compound, symmetry, system, functional, result
SrMn₂F₆, P3̄1m, "(101̄1) face, film thickness 14.0 Å", r²SCAN+rVV10, ionization potential 5.04 eV
Mo3Cr, Pm-3n, "neutral Mo-on-Cr antisite, 32-atom cell", r²SCAN, density of states within about 0.4 eV of the Fermi energy 0.665 states/eV per atom